First-principles data

- Cr1 Ir5 in P$\bar{6}$2m: DFT (PBEsol) ΔE$_f$ -0.1 eV per atom
- Be1 Te1 in F$\bar{4}$3m, Pd$_{Be}$, 1 out of 27: r2SCAN meta-GGA maximum local spin moment 0.586 μ_B
- Ca1 I1 N1 Sr1 in P$\bar{6}$m2, S$_{I}$ (next to 6 Ca), 1 out of 8: r2SCANh theoretical width of the largest electronic gap close to E$_F$ 2.683 eV, theoretical occupied-unoccupied gap 0.000 eV, cell spin magnetic moment 1 μ_B, maximum local spin moment 0.238 μ_B
- ordered Cd$_{0.6}$Zn$_{0.4}$Te$_{0.2}$Se$_{0.8}$ in Cm: r2SCAN meta-GGA G$_{VRH}$ 19.12 GPa, VRH Young's modulus 51.20 GPa, enthalpy of mixing ΔH$_{mix}$ from the Cm end members Cd$_3$Zn$_2$Se$_5$ and Cd$_3$Zn$_2$Te$_5$ 12.07 meV atom⁻¹, Poisson's ratio (Voigt–Reuss–Hill average) 0.339, isotropic aggregate V$_P$ 3.762 km s⁻¹, aggregate shear-wave velocity V$_S$ 1.857 km s⁻¹